DFT results

formula & space group & theory & surface energy [J/m2] \\
\hline
Ba$_{2}$PdCu(0001) surface & P6$_{3}$/mmc, no. 194 & r²SCAN+rVV10 & 0.28 \\
MnGeO$_{4}$(110) surface & Cmmm, no. 65 & DFT (r2SCAN) & 1.30 \\